Computed values

When AuAgCl6 in #149 (+1.12% shear strain between [0001] and [1-100]) is calculated with WC (remark: doubtful: the gap is so narrow that the bands may be crossed or inverted), the calculated direct gap Eg,dir is 0.251 eV.
When cubic Cs2NaAlF6 (-1% biaxial strain in the (001) plane) is calculated with DD-r2SCANH, the calculated direct gap Eg,dir is 12.59 eV.
When RbCaSb in #129 is calculated with DFT-HSE06, the calculated direct gap Eg,dir is 2.262 eV.
When 10H-silicon carbide in #156 (at 4 GPa) is calculated with r2SCAN+D4, the calculated direct gap Eg,dir is 3.554 eV. Experiment gives SiC (3C, F-43m) at ambient pressure a smallest direct gap of 6.0 eV (298 K).
We ran r2SCAN0 on ordered Ba0.25Sr0.75S in #65 and found that its calculated direct gap Eg,dir is 4.252 eV.
When wurtzite magnesium selenide in #186 (+2.4% biaxial strain in the (11-20) plane) is calculated with DFT-HSE06, the calculated direct gap Eg,dir is 3.437 eV. As measured, unstrained MgSe (zincblende, F-43m) has a band gap of 4.0 eV.
When Sc2GaAl2N5 in #160 is calculated with evGW@r2SCAN, the calculated direct gap Eg,dir is 3.302 eV.
We ran DFT-HSE06 on YScN2 in Cmmm and found that its calculated direct gap Eg,dir is 1.131 eV and its hole conductivity effective mass (directional harmonic mean) is 0.354 m₀.
We ran r2SCAN+rVV10 on SnGeS2 in Pm and found that its calculated direct gap Eg,dir is 0.876 eV.
When thiophosphoryl fluoride in #31 is calculated with HSE06+D3, the calculated direct gap Eg,dir is 6.135 eV.
When Sr3SbBr3 in #221 is calculated with DFT-HSE06, the calculated direct gap Eg,dir is 2.276 eV and the hole conductivity effective mass (directional harmonic mean) is 0.359 m₀.
We ran DFT-HSE06 on BaCu2SnS2Se2 in #5 and found that its calculated direct gap Eg,dir is 1.935 eV. Experimentally, BaCu2SnS2Se2 (P31) has a band gap of 1.63 eV.
We ran HISS on calcium oxide in #194 (-0.75% biaxial strain in the (0001) plane) and found that its calculated direct gap Eg,dir is 6.021 eV. Experiment gives unstrained CaO (NaCl type, Fm-3m) a smallest direct gap of 6.88 eV (single crystal, 2 K, direct gap at X point).
When Zn2HfSnO6 in #146 is calculated with DFT (LDA), the calculated direct gap Eg,dir is 2.595 eV.
When SrZnSi2N4 in I-4 (on the lattice of CaZnSi2N4) is calculated with DFT-HSE06, the calculated direct gap Eg,dir is 3.720 eV.
We ran r2SCAN+D3(BJ) on MgCdZn2O4 in I-4m2 (+3% biaxial strain in the (001) plane, other dimensions held) and found that its calculated direct gap Eg,dir is 2.307 eV.
When B4P3N in #44 (+1% biaxial strain in the (010) plane) is calculated with v2-sregTM, the calculated direct gap Eg,dir is 0.833 eV.
When wolframite-type magnesium tungstate in #13 is calculated with r2SCANh, the calculated direct gap Eg,dir is 4.772 eV. Measurements on MgWO4 (P2/c) find a band gap of 4.06 eV (wolframite, direct, optical absorption).
When ordered InP0.5As0.5 in #156 (+1.2% biaxial strain in the (0001) plane) is calculated with HSEsol, the calculated direct gap Eg,dir is 0.665 eV.
When TaIrSi in #216 (-3% uniaxial strain along [111]) is calculated with vdW-DF-C09, the calculated direct gap Eg,dir is 1.192 eV.
When K2MgI4 in #139 is calculated with DFT-PBEsol, the calculated direct gap Eg,dir is 2.902 eV.
We ran DD-PBE0 on rhombohedral bismuth ferrite (-1% uniaxial strain along [0001]) and found that its calculated direct gap Eg,dir is 2.029 eV and its maximum local spin moment is 3.883 μB. Experimentally, unstrained BiFeO3 (R3c) has an ordered moment of 3.8 μB (for Fe, approximate).
We ran RS-DDH on Ca3Sc4O9 in #146 (on the lattice of Sr3Sc4O9) and found that its calculated direct gap Eg,dir is 6.272 eV.
We ran DFT (LDA) on TiSi3C4 in #156 and found that its calculated direct gap Eg,dir is 1.297 eV.